According to r²SCAN + Boltzmann transport, rock-salt titanium monocarbide (remark: this method missed its lab check) has an electron-phonon resistivity ρ_e-ph at T = 295 K of 11.5 uOhm cm, an electron-phonon resistivity ρ_e-ph at T = 373 K of 17.1 uOhm cm and an electron-phonon resistivity ρ_e-ph at T = 673 K of 37.3 uOhm cm.
At the RPBE + Boltzmann transport with electron-phonon scattering level, rhodium monoboride (RhB) (space group No. 194) (remark: the same calculation in r2SCAN missed its lab check) shows a phonon-limited electrical resistivity along a at 295 K of 9.54 uOhm cm, an electron-phonon resistivity at 295 K along [001] of 6.38 uOhm cm, a resistivity due to phonon scattering at T = 295 K (1/σ_avg, with σ averaged over directions) of 8.18 uOhm cm and an electron mean free path λ at 295 K, from the ρλ product and the phonon-limited resistivity of 22.9 nm.
According to r²SCAN + Boltzmann transport with electron-phonon scattering, TaNi3 (space group No. 59) (cell edges ordered a < c < b) (remark: this method missed its lab check) has a phonon-limited electrical resistivity along a at 295 K of 18.1 uOhm cm, an electrical resistivity due to phonon scattering at 295 K, current along b of 16.6 uOhm cm, an electron-phonon resistivity at 295 K along [001] of 41.9 uOhm cm, a resistivity due to phonon scattering at T = 295 K (1/σ_avg, with σ averaged over directions) of 21.5 uOhm cm and an electron mean free path λ at 295 K, from the ρλ product and the phonon-limited resistivity of 6.22 nm.
At the PBEsol + Boltzmann transport with electron-phonon scattering level, lanthanum diiodide (LaI2) (space group No. 139) (remark: the same calculation in r2SCAN missed its lab check; without dispersion, so weakly bound layers or chains may lie too far apart) shows a phonon-limited electrical resistivity along a at 295 K of 19.4 uOhm cm, an electron-phonon resistivity at 295 K along [001] of 268 uOhm cm, a resistivity due to phonon scattering at T = 295 K (1/σ_avg, with σ averaged over directions) of 28.1 uOhm cm and an electron mean free path λ at 295 K, from the ρλ product and the phonon-limited resistivity of 14.7 nm.
According to r²SCAN + Boltzmann transport with electron-phonon scattering, α-WB (space group I41/amd) (remark: this method missed its lab check) has a phonon-limited electrical resistivity along a at 295 K of 13.3 uOhm cm, an electron-phonon resistivity at 295 K along [001] of 18.3 uOhm cm, a resistivity due to phonon scattering at T = 295 K (1/σ_avg, with σ averaged over directions) of 14.6 uOhm cm and an electron mean free path λ at 295 K, from the ρλ product and the phonon-limited resistivity of 7.22 nm.
At the RPBE + Boltzmann transport with electron-phonon scattering level, alpha-hafnium shows a phonon-limited electrical resistivity along a at 295 K of 29.1 uOhm cm, an electron-phonon resistivity at 295 K along [001] of 28.2 uOhm cm, a resistivity due to phonon scattering at T = 295 K (1/σ_avg, with σ averaged over directions) of 28.8 uOhm cm and an electron mean free path λ at 295 K, from the ρλ product and the phonon-limited resistivity of 4.93 nm.
At the PBEsol + Boltzmann transport with electron-phonon scattering level, PtTe2 (space group P-3m1) (remark: the same calculation in r2SCAN missed its lab check; without dispersion, so weakly bound layers or chains may lie too far apart) shows a phonon-limited electrical resistivity along a at 295 K of 16.8 uOhm cm, an electron-phonon resistivity at 295 K along [001] of 20.2 uOhm cm, a resistivity due to phonon scattering at T = 295 K (1/σ_avg, with σ averaged over directions) of 17.8 uOhm cm and an electron mean free path λ at 295 K, from the ρλ product and the phonon-limited resistivity of 9.12 nm.
According to PBEsol + Boltzmann transport, Li2PtIn (space group F-43m) (remark: the same calculation in r2SCAN missed its lab check) has an electron-phonon resistivity ρ_e-ph at T = 295 K of 8.67 uOhm cm, an electron-phonon resistivity ρ_e-ph at T = 373 K of 11.2 uOhm cm and an electron-phonon resistivity ρ_e-ph at T = 673 K of 20.6 uOhm cm.
According to PBEsol + Boltzmann transport with electron-phonon scattering, SrPb (space group Cmcm) (axes c < a < b) (remark: the same calculation in r2SCAN missed its lab check) has a phonon-limited electrical resistivity along a at 295 K of 37.0 uOhm cm, an electrical resistivity due to phonon scattering at 295 K, current along b of 68.1 uOhm cm, an electron-phonon resistivity at 295 K along [001] of 25.0 uOhm cm, a resistivity due to phonon scattering at T = 295 K (1/σ_avg, with σ averaged over directions) of 36.7 uOhm cm and an electron mean free path λ at 295 K, from the ρλ product and the phonon-limited resistivity of 8.33 nm.
According to r²SCAN + Boltzmann transport with electron-phonon scattering, B2 LiHg (remark: this method missed its lab check) has an electron-phonon resistivity ρ_e-ph at T = 295 K of 10.2 uOhm cm and an electron mean free path λ at 295 K, from the ρλ product and the phonon-limited resistivity of 8.93 nm.
At the r²SCAN + spin-orbit coupling + Boltzmann transport level, LiRuIn2 (space group Fm-3m) (remark: the same calculation in r2SCAN missed its lab check) shows an electron-phonon resistivity ρ_e-ph at T = 295 K of 11.8 uOhm cm, an electron-phonon resistivity ρ_e-ph at T = 373 K of 15.1 uOhm cm and an electron-phonon resistivity ρ_e-ph at T = 673 K of 27.7 uOhm cm.
At the RPBE + Boltzmann transport with electron-phonon scattering level, rock-salt ScAs (space group Fm-3m) (remark: the same calculation in r2SCAN missed its lab check) shows an electron-phonon resistivity ρ_e-ph at T = 295 K of 18.6 uOhm cm and an electron mean free path λ at 295 K, from the ρλ product and the phonon-limited resistivity of 24.7 nm.
At the r²SCAN + Boltzmann transport with electron-phonon scattering level, Mo2CoB2 (space group No. 71) (a is the shortest and c the longest lattice vector) (remark: this method missed its lab check) shows a phonon-limited electrical resistivity along a at 295 K of 20.3 uOhm cm, an electrical resistivity due to phonon scattering at 295 K, current along b of 15.9 uOhm cm, an electron-phonon resistivity at 295 K along [001] of 26.9 uOhm cm, a resistivity due to phonon scattering at T = 295 K (1/σ_avg, with σ averaged over directions) of 20.1 uOhm cm and an electron mean free path λ at 295 K, from the ρλ product and the phonon-limited resistivity of 5.20 nm.
At the RPBE + Boltzmann transport with electron-phonon scattering level, LuPb3 (space group No. 221) (remark: the same calculation in r2SCAN missed its lab check) shows an electron-phonon resistivity ρ_e-ph at T = 295 K of 38.0 uOhm cm and an electron mean free path λ at 295 K, from the ρλ product and the phonon-limited resistivity of 2.72 nm.
At the RPBE + Boltzmann transport level, dirhodium phosphide (Rh2P) (space group No. 225) (remark: the same calculation in r2SCAN missed its lab check) shows an electron-phonon resistivity ρ_e-ph at T = 295 K of 4.40 uOhm cm, an electron-phonon resistivity ρ_e-ph at T = 373 K of 5.72 uOhm cm and an electron-phonon resistivity ρ_e-ph at T = 673 K of 10.7 uOhm cm.
At the PBEsol + Boltzmann transport with electron-phonon scattering level, NiAs-type rhodium monotelluride (remark: the same calculation in r2SCAN missed its lab check) shows a phonon-limited electrical resistivity along a at 295 K of 21.9 uOhm cm, an electron-phonon resistivity at 295 K along [001] of 19.5 uOhm cm, a resistivity due to phonon scattering at T = 295 K (1/σ_avg, with σ averaged over directions) of 21.0 uOhm cm and an electron mean free path λ at 295 K, from the ρλ product and the phonon-limited resistivity of 4.74 nm.
According to r²SCAN + Boltzmann transport with electron-phonon scattering, D022 HfGa3 (space group I4/mmm) (remark: this method missed its lab check) has a phonon-limited electrical resistivity along a at 295 K of 11.1 uOhm cm, an electron-phonon resistivity at 295 K along [001] of 12.3 uOhm cm, a resistivity due to phonon scattering at T = 295 K (1/σ_avg, with σ averaged over directions) of 11.4 uOhm cm and an electron mean free path λ at 295 K, from the ρλ product and the phonon-limited resistivity of 13.1 nm.
At the RPBE + Boltzmann transport with electron-phonon scattering level, Heusler Cu2TiAl (remark: the same calculation in r2SCAN missed its lab check) shows an electron-phonon resistivity ρ_e-ph at T = 295 K of 16.9 uOhm cm and an electron mean free path λ at 295 K, from the ρλ product and the phonon-limited resistivity of 7.01 nm.
According to r²SCAN + Boltzmann transport with electron-phonon scattering, C15 HfW2 (remark: this method missed its lab check) has an electron-phonon resistivity ρ_e-ph at T = 295 K of 10.4 uOhm cm and an electron mean free path λ at 295 K, from the ρλ product and the phonon-limited resistivity of 15.4 nm.
According to RPBE + Boltzmann transport with electron-phonon scattering, beta-brass (CuZn) (space group No. 221) (remark: the same calculation in r2SCAN missed its lab check) has an electron-phonon resistivity ρ_e-ph at T = 295 K of 4.98 uOhm cm and an electron mean free path λ at 295 K, from the ρλ product and the phonon-limited resistivity of 14.9 nm.
According to RPBE + Boltzmann transport with electron-phonon scattering, D022-TiGa3 (remark: the same calculation in r2SCAN missed its lab check) has a phonon-limited electrical resistivity along a at 295 K of 13.3 uOhm cm, an electron-phonon resistivity at 295 K along [001] of 14.9 uOhm cm, a resistivity due to phonon scattering at T = 295 K (1/σ_avg, with σ averaged over directions) of 13.8 uOhm cm and an electron mean free path λ at 295 K, from the ρλ product and the phonon-limited resistivity of 10.8 nm.
At the PBEsol + Boltzmann transport level, YCo2B2 (space group No. 139) (remark: the same calculation in r2SCAN missed its lab check) shows a phonon-limited electrical resistivity along a at 295 K of 14.1 uOhm cm, an electron-phonon resistivity at 295 K along [001] of 7.95 uOhm cm and a phonon-limited electrical resistivity at 295 K, averaged over directions of 11.2 uOhm cm.
At the PBEsol + Boltzmann transport level, B19 MoIr (space group Pmma) (remark: the same calculation in r2SCAN missed its lab check) shows a phonon-limited electrical resistivity along a at 295 K of 9.50 uOhm cm, an electrical resistivity due to phonon scattering at 295 K, current along b of 9.83 uOhm cm, an electron-phonon resistivity at 295 K along [001] of 10.3 uOhm cm and a phonon-limited electrical resistivity at 295 K, averaged over directions of 9.85 uOhm cm.
At the r²SCAN + Boltzmann transport with electron-phonon scattering level, D022 Al3Hf (remark: this method missed its lab check) shows a phonon-limited electrical resistivity along a at 295 K of 9.09 uOhm cm, an electron-phonon resistivity at 295 K along [001] of 9.86 uOhm cm, a resistivity due to phonon scattering at T = 295 K (1/σ_avg, with σ averaged over directions) of 9.34 uOhm cm and an electron mean free path λ at 295 K, from the ρλ product and the phonon-limited resistivity of 16.3 nm.
At the RPBE + Boltzmann transport level, CaAg2Ge2 (space group No. 139) (remark: the same calculation in r2SCAN missed its lab check) shows a phonon-limited electrical resistivity along a at 295 K of 18.2 uOhm cm, an electron-phonon resistivity at 295 K along [001] of 9.01 uOhm cm and a phonon-limited electrical resistivity at 295 K, averaged over directions of 13.6 uOhm cm.
At the r²SCAN + Boltzmann transport level, titanium aluminum carbide 312 (Ti3AlC2) (space group No. 194) (remark: this method missed its lab check) shows a phonon-limited electrical resistivity along a at 295 K of 12.1 uOhm cm, an electron-phonon resistivity at 295 K along [001] of 64.0 uOhm cm and a phonon-limited electrical resistivity at 295 K, averaged over directions of 16.6 uOhm cm.
According to PBEsol + Boltzmann transport with electron-phonon scattering, D022 Al3Ti (space group I4/mmm) (remark: the same calculation in r2SCAN missed its lab check) has a phonon-limited electrical resistivity along a at 295 K of 9.50 uOhm cm, an electron-phonon resistivity at 295 K along [001] of 10.2 uOhm cm, a resistivity due to phonon scattering at T = 295 K (1/σ_avg, with σ averaged over directions) of 9.74 uOhm cm and an electron mean free path λ at 295 K, from the ρλ product and the phonon-limited resistivity of 14.7 nm.
At the r²SCAN + Boltzmann transport with electron-phonon scattering level, NiAs-type scandium monotelluride (remark: this method missed its lab check; without dispersion, so weakly bound layers or chains may lie too far apart) shows a phonon-limited electrical resistivity along a at 295 K of 61.9 uOhm cm, an electron-phonon resistivity at 295 K along [001] of 27.6 uOhm cm, a resistivity due to phonon scattering at T = 295 K (1/σ_avg, with σ averaged over directions) of 43.8 uOhm cm and an electron mean free path λ at 295 K, from the ρλ product and the phonon-limited resistivity of 4.53 nm.
According to PBEsol + Boltzmann transport with electron-phonon scattering, Li2AgPb (space group No. 216) (remark: the same calculation in r2SCAN missed its lab check) has an electron-phonon resistivity ρ_e-ph at T = 295 K of 11.7 uOhm cm and an electron mean free path λ at 295 K, from the ρλ product and the phonon-limited resistivity of 10.8 nm.
At the RPBE + Boltzmann transport level, HfCo2Si2 (space group No. 139) (remark: the same calculation in r2SCAN missed its lab check) shows a phonon-limited electrical resistivity along a at 295 K of 21.0 uOhm cm, an electron-phonon resistivity at 295 K along [001] of 8.50 uOhm cm and a phonon-limited electrical resistivity at 295 K, averaged over directions of 14.1 uOhm cm.
At the RPBE + Boltzmann transport level, Cu2Al3 (space group No. 164) (remark: the same calculation in r2SCAN missed its lab check) shows a phonon-limited electrical resistivity along a at 295 K of 8.16 uOhm cm, an electron-phonon resistivity at 295 K along [001] of 9.89 uOhm cm and a phonon-limited electrical resistivity at 295 K, averaged over directions of 8.67 uOhm cm.
At the r²SCAN + Boltzmann transport level, Cu3Au-type Mg3In (remark: this method missed its lab check) shows an electron-phonon resistivity ρ_e-ph at T = 295 K of 6.12 uOhm cm, an electron-phonon resistivity ρ_e-ph at T = 373 K of 7.84 uOhm cm and an electron-phonon resistivity ρ_e-ph at T = 673 K of 14.4 uOhm cm.